r²SCAN run on Mg2Fe12P7 (Pm) finished: mean Bader charge on magnesium atoms = 1.68 e, mean Bader charge on iron atoms = 0.39 e, mean Bader charge on phosphorus atoms = -1.16 e